First-principles data

According to HSE06, Rb4PtO2 in R-3m has a computed smallest direct band-gap energy Eg,dir of 2.27 eV, a computed band gap with SOC of 2.03 eV and a computed direct band gap with SOC of 2.06 eV.

According to HSE06, barium hexafluorogermanate (BaGeF6) in R-3m has a computed smallest direct band-gap energy Eg,dir of 8.56 eV and a computed band gap with SOC of 8.57 eV.

At the HSE06 level, BaCoP2O7 in P21/c shows a computed smallest direct band-gap energy Eg,dir of 4.88 eV.

According to HSE06, Cs2NaYSb2 in Ibam has a computed smallest direct band-gap energy Eg,dir of 1.81 eV, a computed band gap with SOC of 1.72 eV and a computed direct band gap with SOC of 1.79 eV.

According to HSE06, Tl4CrI6 in Cccm has a computed smallest direct band-gap energy Eg,dir of 2.47 eV and a computed band gap with SOC of 2.43 eV.

At the HSE06 level, BaHgSbH in P3m1 shows a computed smallest direct band-gap energy Eg,dir of 0.53 eV, a computed band gap with SOC of 0.30 eV and a computed direct band gap with SOC of 0.30 eV.

According to HSE06, SrCaPb in Pnma has a computed smallest direct band-gap energy Eg,dir of 0.64 eV, a computed band gap with SOC of 0.43 eV and a computed direct band gap with SOC of 0.43 eV.

According to r2SCAN+rVV10, BaPbMnSe3 in Cmcm has a computed smallest direct band-gap energy Eg,dir of 1.77 eV and a computed band gap with SOC of 1.46 eV.